Computed values

formula & space group & system & method & remark & result \\
\hline
PdLaGeC & P4/nmm, #129 & - & r²SCAN & - & basal-plane ρ$_e$-ph at 300 K 47.54 μΩ·cm; c-axis resistivity due to electron-phonon scattering at 300 K 44.85 μΩ·cm; λ 0.613; mean free path l$_e$ of conduction electrons at 300 K 4.798 nm \\
Ba2NiAuAs2 & P-6m2 & - & r²SCAN & - & DOS near E$_F$ (about ±0.2 eV) 0.560 states/eV per atom; direction-averaged ω$_p$ 2.985 eV; free-carrier plasma energy in the ab plane 3.653 eV; ρ$_{0λ}$ averaged over transport directions 32.63 10⁻¹⁶ Ω m²; in-plane ρ$_0$ × λ (⊥ c) 21.78 10⁻¹⁶ Ω m² \\
WTiHfN$_3$ & I4mm, #107 & - & GGA-PBEsol & doubtful & DOS near E$_F$ (about ±0.2 eV) 0.373 states/eV per atom \\
CdAg$_2$Se$_4$ & I4$_1$/a, #88 & at p = 2 GPa & rMS-RPBEl & doubtful: the cell's symmetry or starting geometry may have kept it from a lower structure & DOS near E$_F$ (about ±0.4 eV) 0.312 states/eV per atom \\